Simulation summary

Within r2SCAN meta-GGA, TlHgInCl₆ (P312) is found to have a harmonic mean of the directional hole effective masses of 0.917 m₀, a Voigt–Reuss–Hill shear modulus of 5.55 GPa, an aggregate Young's modulus Y (VRH) of 15.23 GPa, an elastic constant C11 of 38.07 GPa, an elastic constant C12 of 24.59 GPa and an elastic constant C13 of 15.03 GPa. Within DFT (PBEsol), Cu₄Cd₂HfSnS₈ (Amm2) (remark: doubtful: it relaxed to a cell whose proportions differ from the given one's by over 8%) is found to have a harmonic mean of the directional hole effective masses of 0.323 m₀ and a mixing enthalpy with respect to I4̄2m Cu₂CdSnS₄ and I4̄2m Cu₂CdHfS₄ of 0.800 meV/atom. Within DFT (PBEsol), K2AlGaSe4 (C2) is found to have a harmonic mean of the directional hole effective masses of 1.033 m₀, a Voigt–Reuss–Hill shear modulus of 8.54 GPa, an aggregate Young's modulus Y (VRH) of 21.88 GPa, a frequency of the highest optical mode at Γ in the computed cell of 382.0 cm^-1, a mixing enthalpy with respect to C2/c KGaSe₂ and C2/c KAlSe₂ of 2.265 meV/atom and a ν_VRH of 0.281. CrSeI (Pmmn) was studied in r2SCAN+rVV10, where its harmonic mean of the directional hole effective masses equals 0.206 m₀ and its maximum spin magnetic moment on a single atom equals 3.059 μB. Within mTASK, YSc₄AlN₆ (C2/m) is found to have a harmonic mean of the directional hole effective masses of 0.369 m₀. Within MS0, ordered Ag₂HgSi₀.₅Ge₀.₅S₄ (Pm) is found to have a harmonic mean of the directional hole effective masses of 1.050 m₀ and a median energy of optical excitations of 5.394 eV. CaMg5P4 (P-3m1) was studied in DFT (PBEsol), where its harmonic mean of the directional hole effective masses equals 0.309 m₀, its Voigt–Reuss–Hill shear modulus equals 35.54 GPa, its aggregate Young's modulus Y (VRH) equals 89.46 GPa, its elastic constant C11 equals 117.0 GPa and its elastic constant C12 equals 49.75 GPa. Zn₃P₂O₈ (P1̄) was studied in PBEsol+U, where its harmonic mean of the directional hole effective masses equals 1.879 m₀. Within DFT-LDA, ordered LiBr₀.₅I₀.₅ (Cm) (remark: doubtful) is found to have a harmonic mean of the directional hole effective masses of 1.181 m₀. ordered Al₀.₂₅In₀.₇₅Se (Cm) was studied in DFT-LDA, where its harmonic mean of the directional hole effective masses equals 0.156 m₀. Within DFT (PBEsol), NaLiMgTe₂ (Cm) is found to have a harmonic mean of the directional hole effective masses of 0.604 m₀, a Voigt–Reuss–Hill shear modulus of 13.05 GPa, an aggregate Young's modulus Y (VRH) of 33.28 GPa, a ν_VRH of 0.276, a polycrystalline longitudinal elastic wave velocity vl of 3.358 km s⁻¹ and a speed of sound (shear waves, polycrystal) of 1.869 km s⁻¹. Within DFT (PBEsol), CsBeCl₃ (C2/m) is found to have a harmonic mean of the directional hole effective masses of 4.253 m₀, a Voigt–Reuss–Hill shear modulus of 5.60 GPa, an aggregate Young's modulus Y (VRH) of 14.63 GPa, a ν_VRH of 0.306 and a polycrystalline longitudinal elastic wave velocity vl of 2.593 km s⁻¹. Within r2SCAN meta-GGA, SrVSbO₆ (Cm) (remark: doubtful) is found to have a harmonic mean of the directional hole effective masses of 2.376 m₀. A sheet of La2GeI2 (R-3m) (2 layers) was studied in r2SCAN+D3(BJ) (remark: doubtful), where its harmonic mean of the directional hole effective masses equals 0.432 m₀. SnPbHgO₂Cl₂ (Cm) was studied in DFT (PBEsol), where its harmonic mean of the directional hole effective masses equals 1.148 m₀, its Voigt–Reuss–Hill shear modulus equals 14.02 GPa, its aggregate Young's modulus Y (VRH) equals 36.35 GPa, its frequency of the highest optical mode at Γ in the computed cell equals 522.1 cm^-1, its ν_VRH equals 0.296 and its polycrystalline longitudinal elastic wave velocity vl equals 2.621 km s⁻¹. CuAgB₂C₈N₈ (F4̄3m) was studied in revTPSS (remark: doubtful), where its harmonic mean of the directional hole effective masses equals 6.210 m₀.